Calculated properties

[HSE06 with r2SCAN's spin-orbit shift] ZrNCl on phosphorene: calculated bandgap of phosphorene = 1.55 eV, calculated bandgap of ZrNCl = 2.88 eV
[r2SCAN+rVV10] film of orthorhombic BiTi₈O₇(010) on cubic titanium nitride (100): ideal work of separation (W_sep) = 1.70 J/m^2, shortest distance across the interface = 2.13 Å, contact potential = 0.245 eV